Calculated properties

crystal	space group	case	method	remark	result	lab value
Hf₂InC	R-3m	-	r²SCAN+SOC	doubtful: it includes the strain energy of another functional's geometry	formation enthalpy -0.82 eV atom⁻¹	-
NiPtZn₆	P4/nmm	2 + 2 superlattice	optB88-vdW	-	mean atomic volume 13.4 Å3/atom	-
UPS	P4/nmm	-	PBEsol+SOC	doubtful	mean density of states in a window of roughly ±0.4 eV centred on E_F 1.381 states/eV per atom; largest on-site spin moment 1.232 Bohr magnetons; largest single-atom μ_orb (magnitude) 1.569 Bohr magnetons	ordered moment 1.6 μB (ZrSiS type, for U)
ZrCrV₄C₂	Amm2	1 + 1 superlattice	SevenNet-0 (machine-learned potential)	doubtful: it relaxed to a cell whose proportions differ from the given one's by over 8%	formation enthalpy -0.32 eV atom⁻¹	-
SrPtSnSiGe	P4mm	2 + 2 superlattice	PBEsol	-	formation enthalpy -0.66 eV atom⁻¹	-
CuInSeS	Pmm2	3 + 3 superlattice	PBEsol	-	Voigt–Reuss–Hill shear modulus 24.18 GPa; isotropic Young's modulus in the Voigt–Reuss–Hill (VRH) scheme 64.97 GPa; ν_H 0.343; speed of sound (longitudinal, polycrystalline) 4.344 km/s; polycrystalline shear wave velocity 2.122 km/s; Θ_D (elastic) 251.8 K	-
MoNi3	P4/mmm	-	PBEsol	-	formation enthalpy 0.00 eV atom⁻¹	-
AlSe	Fm-3m	-	MACE-MPA-0 (machine-learned potential)	-	formation enthalpy -0.43 eV atom⁻¹	-
YScTi₄Co₂	P-1	2 + 2 superlattice	MACE-MPA-0 (machine-learned potential)	-	formation enthalpy -0.15 eV atom⁻¹	-
V₄Mo₂MnFe	Pmm2	-	HSE06	-	calculated bandgap energy 0.00 eV	-
Sr₂Ca₄SeTe₅	C2/m	-	PBEsol	-	formation enthalpy -1.73 eV atom⁻¹	-
HfMn₄Zn	F-43m	-	PBEsol	-	bulk modulus B_0 222 GPa	-
V₂Cr₂GaSnC₂	P-3m1	2 + 2 superlattice	MS-B86bl	doubtful: it includes the strain energy of another functional's geometry	formation enthalpy -0.21 eV atom⁻¹	-
HfMn₂AsP	P4/mmm	1 + 1 superlattice	vdW-DF-cx	-	mean density of states in a window of roughly ±0.4 eV centred on E_F 0.797 states/eV per atom	-
Sc₄Ir₂CoNi	R-3m	1 + 1 superlattice	mBEEF	doubtful: it includes the strain energy of another functional's geometry	formation enthalpy -0.75 eV atom⁻¹	-
Ti₃Si	Pmmn	-	PET-MAD-S 1.6 (machine-learned potential)	-	mean atomic volume 15.5 Å3/atom	-
Sr3Ca3Sn2O	P3m1	1 + 1 superlattice	SOGGA	doubtful: the average over energy may be far from the value at the Fermi level itself, and can even change the other way	mean density of states in a window of roughly ±0.4 eV centred on E_F 0.332 states/eV per atom	-
CV₂	P-3m1	-	v2-sregTM	-	calculated bandgap energy 0.00 eV	VC0.5 (alloy, orthorhombic, Pbcn): band gap 0 eV (a metal, no gap)
MgPb₂SnS₄	C2/m	-	r2SCAN	-	calculated bandgap energy 0.63 eV	-
Ni₂SnTe₂	-	2D sheet, two layers, turned 180°, Te over Sn	HSE06+D3(BJ)	-	mean density of states in a window of roughly ±0.2 eV centred on E_F 0.429 states/eV per atom	-
Hf2Zr2CuZnGa2	R-3m	2 + 2 superlattice	LDA	-	mean density of states in a window of roughly ±0.4 eV centred on E_F 0.692 states/eV per atom	-
InSH	Pm	-	r²SCAN+D3(BJ)	-	electron band mass 0.33 mₑ	-
TiW	Pm-3m	-	r²SCAN+SOC	-	calculated bandgap energy 0.00 eV	-
LaYN₂	P4/mmm	1 + 1 superlattice	optB88-vdW	-	mean density of states in a window of roughly ±0.4 eV centred on E_F 0.179 states/eV per atom	-
PdPtTe₂	P-6m2	4 + 4 superlattice	PBEsol	doubtful: the k-mesh, or the interpolation on it, may be too coarse	mean density of states in a window of roughly ±0.4 eV centred on E_F 0.538 states/eV per atom	-
CaGeN	P4/nmm	-	MACE-MPA-0 (machine-learned potential)	-	Voigt–Reuss–Hill shear modulus 42.10 GPa; isotropic Young's modulus in the Voigt–Reuss–Hill (VRH) scheme 107.4 GPa; c11 137.8 GPa; c12 49.76 GPa; c13 30.78 GPa; c33 229.8 GPa	-
HfZrNb4N2	P4mm	1 + 1 superlattice	PET-OMAD-S (machine-learned potential)	-	Θ_D (elastic) 334.3 K	-
MnP-type NiSi	-	-	HSEsol	-	calculated bandgap energy 0.00 eV	band gap 0 eV (metallic, no gap)
YPdAsP	P4/nmm	-	PBEsol	-	formation enthalpy -0.99 eV atom⁻¹	-
Os8AlGa	P4/m	1 + 1 superlattice	LDA	-	mean density of states in a window of roughly ±0.4 eV centred on E_F 0.965 states/eV per atom	-
Ti2W4MnCo	P-4m2	1 + 1 superlattice	MACE-MPA-0 (machine-learned potential)	-	Θ_D (elastic) 326.2 K	-
L11 PtCu	R-3m	-	PET-OMat-S (machine-learned potential)	-	mean atomic volume 13.9 Å3/atom	-